In4Ga3AlP8 (space group P-4m2) | LDA (remark: doubtful: it includes the strain energy of another functional's geometry) | formation enthalpy: -0.31 eV atom⁻¹
MnCoPtAl intermetallic (space group F4̄3m) | LDA | formation enthalpy: -0.48 eV atom⁻¹
AuZn₂Al intermetallic (space group I4̄m2) | r2SCAN | formation enthalpy: -0.11 eV atom⁻¹
yttrium ruthenium gallium carbide YRu₂Ga₂C (space group P4/mmm) | r2SCAN | formation enthalpy: -0.49 eV atom⁻¹
Ta₅Zn intermetallic (space group P6̄2m) | PET-OMAD-S (machine-learned potential) | formation enthalpy: 0.21 eV atom⁻¹
LaSc₂Ga₂ intermetallic (space group I4/mmm) | PBEsol | formation enthalpy: -0.51 eV atom⁻¹
CuZrSn (space group P63mc) | HSE06 (remark: doubtful: it includes the strain energy of another functional's geometry) | formation enthalpy: -0.47 eV atom⁻¹
Na2HgSiS2Se2 (space group C2) | PBEsol | formation enthalpy: -0.72 eV atom⁻¹
Cu6SnSb (space group Fm-3m) | PBEsol | formation enthalpy: 0.06 eV atom⁻¹
Sc4Nb4Sn3Ge (space group I4mm) | HSE06 | formation enthalpy: -0.56 eV atom⁻¹
Ba2ZrGeO6 (space group Fm-3m) | r2SCAN | formation enthalpy: -3.07 eV atom⁻¹
Tl₄SbBi₃ (space group P4̄3m) | PET-OMAD-S (machine-learned potential) | formation enthalpy: 0.22 eV atom⁻¹